At the r2SCAN+rVV10 level, one CO2 molecule in non-crystalline SiO2 of normal mass density from a bond-switching simulation (at the bottleneck of one simulation cell, in a ring of 8 Si and 8 O, centered 2.42 Å from the nearest atom of the unperturbed glass, shortest O–O contact 2.63 Å) (remark: the glass is a bond-switching model) shows a diffusion jump length λ of 2.2 Å, a max. net displacement of a matrix atom in the diffusion jump of 0.1 Å, a single-jump Ea from the less stable side (coarser settings) of 0.18 eV and a hopping barrier for that one jump from its deeper minimum, using coarser settings of 0.40 eV.